We ran LDA on the Mg-Cu compound MgCu₃ [Pmmn] and found that its DOS within ~0.2 eV of E_F is 0.286 states/eV per atom.